Relaxed structures from a DFT study of an ordered monolayer of the alkyne C12H5F17 (R-C≡CH → RCC* + ½ H2, R = 1H,1H,2H,2H-perfluorodecyl) on bare Au(111)

They can include metastable forms, forms that only their symmetry keeps from distorting, and reference structures, such as a clean host or a free molecule. Many lattices were held, and may come from another functional. Learned potentials proposed many of the starting structures, and made any amorphous part.

A slab (16 Au, 12 C, 17 F and 4 H atoms), relaxed in rev-vdW-DF2 with the first 8 atoms held:
49
Lattice="5.7987 0 0 2.8994 5.0219 0 0 0 42" pbc="T T F"
Au 2.899 1.674 1
Au 5.799 1.674 1
Au 4.349 4.185 1
Au 7.248 4.185 1
Au 1.45 0.837 3.367
Au 4.349 0.837 3.367
Au 2.899 3.348 3.367
Au 5.799 3.348 3.367
Au 4.361 2.518 5.716
Au 7.236 2.52 5.729
Au 5.8 5.01 5.716
Au 5.77 0.016 5.843
Au 2.93 1.66 8.017
Au 4.289 4.227 8.105
Au 5.821 1.615 8.308
Au 7.313 4.197 8.33
C 5.832 3.327 9.627
C 5.102 3.701 10.575
H 1.647 1.262 11.427
H 3.231 4.118 11.418
C 4.299 4.118 11.708
C 1.807 0.502 12.212
H 2.872 0.503 12.489
H 4.418 3.386 12.526
F 5.459 1.095 13.063
C 0.98 0.869 13.428
F 7.058 3.226 13.376
C 1.491 2.139 14.189
F 2.843 2.011 14.35
F 3.87 4.84 14.321
F 5.294 2.517 15.418
C 6.642 2.398 15.597
F 6.907 4.77 15.591
F 1.098 1.315 16.388
C 7.165 3.669 16.358
F 2.713 3.539 16.522
F 5.173 4.041 17.619
F 3.94 1.235 17.806
C 6.518 3.889 17.778
F 6.756 2.782 18.541
C 4.169 0.116 18.557
F 8.412 4.988 18.732
F 2.182 0.53 19.823
C 3.523 0.339 19.967
F 3.895 2.717 20.071
F 6.636 4.257 20.743
C 4.08 1.569 20.761
F 5.394 1.421 21.03
F 3.404 1.658 21.928

A slab (16 Au, 12 C, 17 F and 4 H atoms), relaxed in rev-vdW-DF2 with the first 8 atoms held:
49
Lattice="5.7987 0 0 2.8994 5.0219 0 0 0 42" pbc="T T F"
Au 2.899 1.674 1
Au 5.799 1.674 1
Au 4.349 4.185 1
Au 7.248 4.185 1
Au 1.45 0.837 3.367
Au 4.349 0.837 3.367
Au 2.899 3.348 3.367
Au 5.799 3.348 3.367
Au 1.454 2.499 5.733
Au 8.692 5.014 5.724
Au 2.901 0.008 5.767
Au 4.336 2.497 5.754
Au 5.753 1.624 8.116
Au 4.338 4.166 8.096
Au 7.241 4.205 8.139
Au 2.959 1.615 8.381
C 1.584 2.422 9.697
C 6.681 2.771 10.664
H 4.772 3.306 11.327
H 3.282 0.363 11.518
C 5.805 3.232 11.722
C 6.257 4.598 12.287
H 5.787 2.483 12.534
H 7.303 4.535 12.621
F 1.191 0.21 13.062
F 2.771 2.314 13.453
C 5.393 4.979 13.472
C 3.003 1.216 14.251
F 4.355 1.09 14.412
F 5.329 3.926 14.361
F 1.002 1.521 15.49
C 2.354 1.448 15.662
F 2.515 3.828 15.66
F 2.651 0.372 16.447
C 2.839 2.737 16.417
F 4.194 2.665 16.547
F 6.662 3.016 17.726
F 5.352 0.278 17.883
C 2.217 2.921 17.853
F 2.519 1.821 18.604
C 2.736 4.188 18.625
F 4.088 4.087 18.772
F 6.562 4.525 19.936
F 5.334 1.749 20.146
C 7.912 4.382 20.051
C 5.546 0.606 20.837
F 2.383 3.283 20.815
F 1.065 0.487 21.1
F 4.875 0.684 22.008

A slab (16 Au, 12 C, 17 F and 4 H atoms), relaxed in rev-vdW-DF2 with the first 8 atoms held:
49
Lattice="5.7987 0 0 2.8994 5.0219 0 0 0 42" pbc="T T F"
Au 2.899 1.674 1
Au 5.799 1.674 1
Au 4.349 4.185 1
Au 7.248 4.185 1
Au 1.45 0.837 3.367
Au 4.349 0.837 3.367
Au 2.899 3.348 3.367
Au 5.799 3.348 3.367
Au 4.362 2.513 5.731
Au 7.236 2.51 5.71
Au 5.798 5.005 5.712
Au 0.025 0.026 5.85
Au 2.872 1.633 8.017
Au 7.302 4.174 8.086
Au 4.296 4.157 8.261
Au 5.778 1.561 8.392
C 5.775 3.222 9.672
C 6.299 3.93 10.562
H 4.236 0.77 10.926
C 6.891 4.871 11.495
H 7.856 4.471 11.854
H 2.072 0.451 12.372
F 3.49 2.559 12.6
C 3.097 0.209 12.697
C 3.669 1.432 13.392
H 5.943 4.394 13.41
F 5.032 1.295 13.567
F 1.682 1.883 14.586
C 3.027 1.71 14.786
F 3.288 4.071 14.837
F 3.216 0.588 15.549
C 3.571 2.952 15.574
F 4.925 2.833 15.689
F 7.411 3.267 16.896
C 2.965 3.136 17.015
F 0.349 0.484 17.072
F 3.245 2.016 17.745
C 3.52 4.382 17.8
F 4.87 4.242 17.922
F 7.366 4.749 19.131
C 2.915 4.57 19.24
F 6.174 1.915 19.326
C 0.604 0.767 20.031
F 3.156 3.442 19.971
F 1.947 0.595 20.184
F 4.48 1.222 21.411
C 5.806 0.982 21.463
F 6.419 2.058 22.011
F 3.13 4.931 22.251

A slab (20 Au, 12 C, 17 F and 4 H atoms), relaxed in rev-vdW-DF2 with the first 10 atoms held:
53
Lattice="-1.4497 7.5328 0 -4.3491 -2.5109 0 0 0 42" pbc="T T F"
Au -4.349 -0.837 1
Au -1.45 -0.837 1
Au -2.899 1.674 1
Au -4.349 4.185 1
Au -1.45 4.185 1
Au -2.899 -1.674 3.367
Au -4.349 0.837 3.367
Au -1.45 0.837 3.367
Au -2.899 3.348 3.367
Au -1.45 5.859 3.367
Au -2.868 -0.003 5.727
Au -5.756 5.029 5.74
Au -4.324 2.497 5.755
Au -1.398 2.523 5.772
Au -2.835 4.976 5.764
Au -2.766 1.729 8.046
Au -2.847 6.65 8.081
Au -4.293 -0.959 8.174
Au -4.298 4.174 8.156
Au -1.519 4.289 8.547
C -4.348 0.857 9.602
C -3.457 0.675 10.462
H -1.432 0.644 10.968
H -3.803 5.779 10.974
C -2.408 0.389 11.426
C -2.411 -1.094 11.857
F -1.488 6.257 12.034
H -2.527 1.044 12.305
H -3.334 -1.331 12.408
F -2.756 3.812 12.391
C -2.67 6.153 12.748
C -2.711 4.738 13.403
F -4.766 1.641 13.563
F -1.156 -0.441 13.762
F -3.871 4.656 14.124
C -1.515 4.372 14.351
F -2.247 2.099 14.47
F -3.979 -0.439 15.03
F -1.266 5.415 15.191
C -1.759 3.108 15.253
C -4.82 0.066 15.981
F -2.688 3.434 16.192
F -1.363 0.417 16.427
F -4.214 1.115 16.61
F -4.351 5.522 16.819
C -0.739 1.458 17.052
C -3.8 -1.6 17.757
F -1.556 1.956 18.025
F -1.597 6.156 18.058
F -3.248 -0.593 18.497
C -5.479 4.724 18.725
F -4.288 4.402 19.28
F -0.546 0.023 19.709

A slab (20 Au, 12 C, 17 F and 4 H atoms), relaxed in rev-vdW-DF2 with the first 10 atoms held:
53
Lattice="-1.4497 7.5328 0 -4.3491 -2.5109 0 0 0 42" pbc="T T F"
Au -4.349 -0.837 1
Au -1.45 -0.837 1
Au -2.899 1.674 1
Au -4.349 4.185 1
Au -1.45 4.185 1
Au -2.899 -1.674 3.367
Au -4.349 0.837 3.367
Au -1.45 0.837 3.367
Au -2.899 3.348 3.367
Au -1.45 5.859 3.367
Au -2.859 -0.006 5.736
Au -1.418 2.508 5.737
Au -2.863 4.997 5.729
Au -4.314 2.51 5.823
Au -5.741 4.982 5.75
Au -4.307 -0.898 8.11
Au -2.836 1.472 8.133
Au -2.809 6.655 8.15
Au -1.332 4.213 8.155
Au -4.348 4.266 8.325
C -2.74 3.374 9.515
C -2.858 2.543 10.451
H -2.123 -0.134 10.926
H -4.082 1.288 11.586
C -3.064 1.722 11.629
H -0.997 0.994 11.722
C -2.019 0.588 11.756
H -3.027 2.368 12.523
F -3.028 5.163 12.565
F -1.412 6.62 12.98
F -3.501 -0.645 13.14
C -2.216 -0.128 13.072
C -2.671 6.23 13.35
F -2.091 0.765 14.119
F -0.84 4.279 14.362
F -2.864 3.433 14.703
C -2.631 5.79 14.857
C -1.978 4.387 15.114
F -3.909 5.743 15.327
F -1.933 6.732 15.556
F -4.476 -0.162 16.168
C -1.619 4.138 16.627
F -2.228 1.824 16.671
F -4.941 2.458 16.964
C -1.194 2.665 16.961
F -2.713 4.457 17.378
F -3.583 -1.875 18.079
F -1.308 0.059 18.514
C -0.803 2.42 18.459
F -4.132 0.741 18.813
C -0.338 0.959 18.785
F -1.886 2.687 19.246
F -4.394 -1.615 20.103

A slab (20 Au, 12 C, 17 F and 4 H atoms), relaxed in rev-vdW-DF2 with the first 10 atoms held:
53
Lattice="-1.4497 7.5328 0 -4.3491 -2.5109 0 0 0 42" pbc="T T F"
Au -4.349 -0.837 1
Au -1.45 -0.837 1
Au -2.899 1.674 1
Au -4.349 4.185 1
Au -1.45 4.185 1
Au -2.899 -1.674 3.367
Au -4.349 0.837 3.367
Au -1.45 0.837 3.367
Au -2.899 3.348 3.367
Au -1.45 5.859 3.367
Au -2.847 -0.008 5.732
Au -4.32 2.498 5.726
Au -5.747 5 5.731
Au -1.422 2.535 5.755
Au -2.852 5.006 5.81
Au -4.326 -0.847 8.109
Au -1.538 -0.755 8.136
Au -2.842 1.694 8.144
Au -4.216 4.205 8.143
Au -1.337 4.067 8.315
C -1.3 5.885 9.499
C -1.99 6.245 10.484
H -2.428 0.757 10.975
H -0.823 1.181 11.619
C -2.716 6.567 11.695
C -1.692 0.521 11.764
H -3.612 5.919 11.762
F -3.917 2.472 12.648
H -2.081 6.322 12.564
F -1.81 3.127 12.816
C -2.293 0.802 13.124
F -3.397 -0.01 13.334
C -2.752 2.285 13.347
F -1.379 0.484 14.106
F -4.694 4.267 14.436
F -2.614 5.006 14.656
C -2.957 2.667 14.857
C -3.528 4.103 15.127
F -3.799 1.744 15.411
F -1.746 2.602 15.477
F -3.883 -1.349 16.219
F -1.755 -0.823 16.577
C -3.81 4.4 16.649
C -4.224 5.884 16.955
F -4.817 3.572 17.054
F -2.69 4.118 17.373
F -4.708 0.39 18.139
F -2.613 1.011 18.365
C -3.084 -1.355 18.462
C -3.543 0.113 18.76
F -4.079 -2.181 18.896
F -3.411 5.946 19.201
F -3.723 0.237 20.095

A slab (24 Au, 12 C, 17 F and 4 H atoms), relaxed in rev-vdW-DF2 with the first 12 atoms held:
57
Lattice="5.7987 5.0219 0 -2.8994 5.0219 0 0 0 42" pbc="T T F"
Au 0 1.674 1
Au -1.45 4.185 1
Au 1.45 4.185 1
Au 4.349 4.185 1
Au 0 6.696 1
Au 2.899 6.696 1
Au 0 3.348 3.367
Au 2.899 3.348 3.367
Au -1.45 5.859 3.367
Au 1.45 5.859 3.367
Au 4.349 5.859 3.367
Au 2.899 8.37 3.367
Au 1.394 2.487 5.747
Au 2.874 5.021 5.711
Au 1.411 7.529 5.742
Au -0.055 5.023 5.757
Au 5.766 5.015 5.75
Au 4.333 7.555 5.829
Au 1.419 4.188 8.064
Au 0.086 6.764 8.107
Au -0.102 1.662 8.242
Au 4.296 4.199 8.159
Au 2.868 6.645 8.172
Au -1.53 4.051 8.325
C -1.462 5.761 9.554
C -0.887 6.38 10.48
H 1.737 6.951 10.745
H 2.483 3.186 11.359
C -0.285 7.127 11.567
C 1.222 6.818 11.712
F 4.022 7.242 11.876
H 1.374 5.778 12.04
F 1.797 9.06 12.26
H 2.09 1.888 12.511
C 1.85 7.752 12.72
F -1.221 4.453 12.978
C 3.34 7.436 13.048
F 3.375 6.266 13.757
C -1.722 3.535 13.867
F 1.147 7.708 13.91
F 0.196 2.118 14.016
F 1.321 4.415 14.223
C -0.536 3.013 14.748
F 3.191 9.183 14.69
C 0.423 4.169 15.226
F -0.311 5.296 15.442
F -1.051 2.377 15.837
F 3.44 4.478 15.984
F 1.69 2.564 16.445
C 1.21 3.838 16.539
F 2.029 6.09 16.583
C 2.416 4.8 16.82
F 0.341 3.912 17.589
C 2.969 4.731 18.282
F 4.121 5.436 18.34
F 3.223 3.448 18.628
F 2.095 5.263 19.161

A slab (24 Au, 12 C, 17 F and 4 H atoms), relaxed in rev-vdW-DF2 with the first 12 atoms held:
57
Lattice="5.7987 5.0219 0 -2.8994 5.0219 0 0 0 42" pbc="T T F"
Au 0 1.674 1
Au -1.45 4.185 1
Au 1.45 4.185 1
Au 4.349 4.185 1
Au 0 6.696 1
Au 2.899 6.696 1
Au 0 3.348 3.367
Au 2.899 3.348 3.367
Au -1.45 5.859 3.367
Au 1.45 5.859 3.367
Au 4.349 5.859 3.367
Au 2.899 8.37 3.367
Au 2.862 5.026 5.711
Au 5.754 5.02 5.75
Au 1.392 7.531 5.75
Au 1.393 2.492 5.753
Au -0.062 5.028 5.751
Au 4.338 7.52 5.827
Au 1.398 4.218 8.06
Au -1.57 4.107 8.151
Au 4.26 4.221 8.159
Au 2.811 6.684 8.174
Au 0.012 6.783 8.158
Au -0.159 1.724 8.362
C -1.609 5.946 9.609
C -0.909 5.477 10.531
H 1.702 6.086 10.743
H 0.361 3.933 11.127
C 0.017 4.919 11.5
C 1.232 5.849 11.713
F 3.941 6.708 11.809
F 2.803 4.069 11.979
H 0.917 6.798 12.176
H -0.497 4.734 12.457
C 2.269 5.194 12.594
F 5.406 4.827 12.765
C 3.447 6.147 12.959
F 0.362 2.27 13.602
C 4.651 5.464 13.71
F 2.917 7.154 13.72
F 1.701 4.767 13.778
C -0.224 1.424 14.508
F 4.179 4.535 14.594
F -1.414 4.757 14.634
F 0.033 6.869 14.814
F -0.977 2.145 15.383
C -2.004 5.751 15.359
C -0.875 6.745 15.828
F 1.485 2.949 16.075
F -2.594 5.197 16.457
F 2.16 6.501 16.493
F 0.06 4.92 17.063
C -0.144 6.268 17.128
F 1.137 8.288 17.276
C 1.242 6.943 17.379
F -0.942 6.546 18.198
F 1.663 6.631 18.624

A slab (24 Au, 12 C, 17 F and 4 H atoms), relaxed in rev-vdW-DF2 with the first 12 atoms held:
57
Lattice="-4.3491 7.5328 0 -4.3491 -2.5109 0 0 0 42" pbc="T T F"
Au -4.349 -0.837 1
Au -1.45 -0.837 1
Au -5.799 1.674 1
Au -2.899 1.674 1
Au -7.248 4.185 1
Au -4.349 4.185 1
Au -2.899 -1.674 3.367
Au -4.349 0.837 3.367
Au -1.45 0.837 3.367
Au -5.799 3.348 3.367
Au -2.899 3.348 3.367
Au -4.349 5.859 3.367
Au -2.91 0 5.729
Au -4.346 2.514 5.748
Au -8.683 5.016 5.75
Au -5.796 5.025 5.749
Au -5.801 0.018 5.751
Au -2.905 5.018 5.825
Au -1.476 -0.784 8.143
Au -4.342 -0.82 8.211
Au -5.745 1.566 8.171
Au -2.868 1.645 8.159
Au -4.263 4.233 8.175
Au -7.339 4.295 8.165
C -5.599 3.517 9.581
C -6.326 3.179 10.535
H -4.654 6.246 10.939
H -3.189 4.183 11.303
C -7.193 2.682 11.592
F -3.165 -1.805 11.687
C -4.101 6.04 11.871
F -1.517 0.833 12.042
H -6.611 2.559 12.52
H -4.764 5.464 12.536
C -8.135 4.847 12.551
C -0.722 0.52 13.113
F -4.298 0.256 13.17
F -2.7 2.692 13.591
F -7.256 4.642 13.602
F -1.376 -0.4 13.892
C -4.86 -0.697 13.974
C -1.828 2.406 14.606
F -5.384 2.152 14.67
F -4.006 -0.981 14.999
F -3.763 4.67 15.021
F -2.383 1.463 15.419
C -5.968 1.2 15.463
C -2.94 4.325 16.058
F -6.456 4.052 16.22
F -5.132 0.904 16.496
F -4.889 6.594 16.556
F -3.559 3.379 16.823
C -7.076 3.084 16.954
C -4.038 6.227 17.537
F -6.29 2.754 18.018
F -8.041 4.818 18.241
F -4.664 5.364 18.365
